Crystal & Space group & Method & Lowest zone-center optical phonon frequency (negative if imaginary) [cm⁻¹] \\
\hline
NbNi$_{5}$ & #189 & HSE06 & 142.2 \\